Simulation summary

When an O atom (neighbours Zn at 2.02 Å (which has 4 O), In at 2.20 Å (6 O), In at 2.23 Å (5 O), In at 2.31 Å (6 O); 2.59 Å from the defect) at an O vacancy holding one H (charge -1; as H on metal; the missing O was bonded to 2 In and 2 Zn; nearest metals In at 2.0 Å, Zn at 2.0 Å, In at 2.5 Å, Zn at 2.8 Å and Ga at 3.6 Å) in amorphous InGaZnO4 is calculated with HSE06 on r2SCAN geometries (remark: such values missed their lab check; a learned potential made the glass; it may ionize in a larger cell; metals trap two of the electrons, and in HSE06 such forms are almost never as stable as charge +1), the quadrupole coupling C_Q of ¹⁷O is 1.78 MHz and the field-gradient asymmetry η is 0.61.